[r2SCAN+rVV10] fluorinated m-HfO₂(1̄11) with 18.3 F/nm², etch step *HfF4 + HCl(g) → *HfF4-Cl + H (on 1 O) (HCl splitting its H-Cl bond), one Hf at the site coordinated before the step to O at 1.96, 1.98 and 2.22 Å and F at 2.01, 2.05, 2.14 and 2.34 Å, 1.31 nm² simulation cell (remark: the surface is metastable, as it has a lower form): Hf-Cl distance at the transition state (a bond that the reaction forms) = 2.58 Å, Cl-H distance at the transition state (a bond that the reaction breaks) = 1.61 Å, lower bound on the transition state's imaginary frequency = 478 cm-1
[r2SCAN+rVV10] uncovered Pt(111) surface, reaction HfCl4 → HfCl3* + Cl* (dissociative adsorption), cell cross-section 1.07 nm² parallel to the surface (remark: its electronic state is in doubt): Hf-Cl distance at the transition state (a bond that the reaction breaks) = 3.16 Å, lower bound on the transition state's imaginary frequency = 64 cm-1
[r2SCAN+rVV10] uncovered Ir(111) surface, reaction HfCl4 → HfCl3* + Cl* (dissociative adsorption), cell cross-section 1.02 nm² parallel to the surface (remark: the saddle may be that of another motion): Hf-Cl distance at the transition state (a bond that the reaction breaks) = 3.55 Å, lower bound on the transition state's imaginary frequency = 45 cm-1
[r2SCAN+rVV10] bare Mo(110) slab, reaction HfCl4 → HfCl3* + Cl*, cell footprint 1.12 nm² (remark: an unconfirmed saddle): Hf-Cl distance at the transition state (a bond that the reaction breaks) = 3.17 Å, lower bound on the transition state's imaginary frequency = 25 cm-1
[r2SCAN+rVV10] bare Ru(101̄0) slab, reaction HfCl4 → HfCl3* + Cl*, cell footprint 0.92 nm² (remark: r2SCAN+rVV10's magnetism here may be an artefact): Hf-Cl distance at the transition state (a bond that the reaction breaks) = 3.27 Å, lower bound on the transition state's imaginary frequency = 69 cm-1, zero-point correction to the transition-state energy (relative to the separated reactants) = 0.01 eV
[r2SCAN+rVV10] TiN(100) (clean surface), reaction HfCp2Cl2 → Hf(C5H5)2Cl* + Cl* (HfCp2Cl2 = dichlorobis(cyclopentadienyl)hafnium), cell footprint 1.16 nm²: Hf-Cl distance at the transition state (a bond that the reaction breaks) = 3.24 Å, lower bound on the transition state's imaginary frequency = 58 cm-1